At the RPBE on rescaled r²SCAN geometries level, the substitutional-interstitial Cu-N pair (Cu on the Al site) in Al (aluminium) (space group Fm-3m) (supercell with 108 lattice sites) (remark: not checked against measurements; takes r2SCAN's k-mesh correction, which is too large for this functional; may not be converged with the k-mesh; only an order of magnitude, with no vibrational entropy) shows a log10 of the equilibrium association constant K = [XY]/([X][Y]) in dilute solution at 100 °C (pair and free-solute concentrations per host atom) of 1.8 and a log10 of the equilibrium association constant K = [XY]/([X][Y]) in dilute solution at 400 °C (pair and free-solute concentrations per host atom) of 1.6.

According to PBEsol on rescaled r²SCAN geometries, the substitutional-interstitial Ti-H pair (Ti on the Cu site) in Cu (copper) (space group Fm-3m) (supercell with 108 lattice sites) (remark: not checked against measurements; only an order of magnitude, with no vibrational entropy) has a log10 of the equilibrium association constant K = [XY]/([X][Y]) in dilute solution at 100 °C (pair and free-solute concentrations per host atom) of 2.2 and a log10 of the equilibrium association constant K = [XY]/([X][Y]) in dilute solution at 400 °C (pair and free-solute concentrations per host atom) of 1.8.

According to PBEsol on rescaled r²SCAN geometries, the F_i-O_i defect pair in CuAl2 (copper dialuminide) (space group I4/mcm) (θ phase, 96-atom host supercell) (remark: not checked against measurements; only an order of magnitude, with no vibrational entropy) has a log10 of the equilibrium association constant K = [XY]/([X][Y]) in dilute solution at 100 °C (pair and free-solute concentrations per host atom) of 4.7 and a log10 of the equilibrium association constant K = [XY]/([X][Y]) in dilute solution at 400 °C (pair and free-solute concentrations per host atom) of 2.9.

At the r2SCAN level, the substitutional-interstitial Ti-H pair (Ti on the Mo site) in Mo (molybdenum) (space group Im-3m) (supercell with 108 lattice sites) (remark: not checked against measurements; only an order of magnitude, with no vibrational entropy) shows a log10 of the equilibrium association constant K = [XY]/([X][Y]) in dilute solution at 100 °C (pair and free-solute concentrations per host atom) of 3.9 and a log10 of the equilibrium association constant K = [XY]/([X][Y]) in dilute solution at 400 °C (pair and free-solute concentrations per host atom) of 2.5.